Calculated properties

the study of a defect (r²SCAN, against HSE06's band edges) gives As on Se's site in rock-salt MgSe [Fm-3m] a defect formation energy E$_{f}$ (E$_{F}$ at midgap, most favorable chemical potentials) of 0.83 eV.
r²SCAN predicts that TlP5 [Pmc21] has a calculated energy gap of 1.41 eV.
r²SCANh gives ZnAlON [#26] a calculated energy gap of 3.30 eV.
r²SCAN predicts that Ta$_{2}$ZnC [#194] has a mean atomic volume of 14.2 Å^3/atom.